{"compound": "In at a Σ = 13 (320)[001] symmetric tilt GB in face-centred cubic Cu", "system": "substituted for Cu where the boundary is most open, one solute atom per 0.69 nm² of grain boundary", "method": "r2SCAN", "remark": "this method missed its lab check", "E_seg vs. substitutional solute in bulk Cu (E_seg < 0: segregation favored) [eV]": -0.96}